{"formula": "α-Ga₂O₃ (0001) surface", "sg": "R3̄c, rhombohedral", "case": "t_film = 9.0 Å", "xc": "HSE06@PBE", "computed smallest direct gap [eV]": 4.678, "experiment": "bulk Ga2O3 (α (corundum), R-3c): smallest direct gap = 5.3 eV"}
{"formula": "SiGe₅N₈", "sg": "Pm, monoclinic", "case": "neutral N vacancy (site 4 of 8), 28-atom supercell", "xc": "DFT-PBE", "mean outward shift of the defect site's first shell of neighbours [Å]": -0.081, "largest shift of a host atom [Å]": 0.084}
{"formula": "HfZrGe₂O₈", "sg": "C2, monoclinic", "case": "neutral Hf on the Ge site (site 1 of 2), 24-atom cell, chemical potentials of the pure elements", "xc": "DFT-r2SCAN", "remark": "doubtful", "formation energy [eV]": -5.40}
{"formula": "Mo₄Se₄TeS₃", "case": "isolated sheet", "xc": "DFT-PBE", "remark": "doubtful", "ionization potential [eV]": 5.32}
{"formula": "TaNb₃N₄", "sg": "Cm, monoclinic", "case": "P substituting for N (next to 6 Nb), 1/12 substitution", "xc": "revTPSS", "remark": "doubtful: it includes the strain energy of another functional's geometry", "substitution energy [eV]": 2.52}
{"formula": "Sn₂Si₃C₄Ge (112̄0) surface", "sg": "P3m1, trigonal", "case": "t_film = 3.4 Å", "xc": "DFT-PBE", "ionization potential [eV]": 4.70}
{"formula": "Pt₂Si", "sg": "P31m, trigonal", "case": "Pd substituting for Pt (11-fold site), 1/18 substitution", "xc": "DFT-PBEsol", "density of states within about 0.4 eV of the Fermi level [states/eV per atom]": 0.193}
{"formula": "orthorhombic PbCl₂ (100) surface", "case": "t_film = 15.1 Å", "xc": "DFT-PBEsol", "ionization potential [eV]": 5.72}
{"formula": "KBa₃", "sg": "P6₃/mmc, hexagonal", "xc": "DFT (LDA)", "volume [Å³ per atom]": 56.4}
{"formula": "Li₂Pt₃SN₈", "sg": "R3̄m, rhombohedral", "xc": "PET-MAD-S 1.6 (machine-learned potential)", "shear modulus (Hill average) [GPa]": 64.25, "Young's modulus (Hill average) [GPa]": 169.2, "elastic constant C11 [GPa]": 227.9, "elastic constant C12 [GPa]": 109.7, "elastic constant C13 [GPa]": 98.35, "elastic constant C33 [GPa]": 334.4}
{"formula": "1T-SnSe₂", "sg": "P3̄m1, trigonal", "case": "isolated sheet, 1 ML", "xc": "DFT (LDA)", "ionization potential [eV]": 6.10}
{"formula": "Ti2Pd3", "sg": "Cmcm", "case": "(001) surface, 4.6 Å film", "xc": "DFT-PBE", "density of states within about 0.2 eV of the Fermi level [states/eV per atom]": 0.933}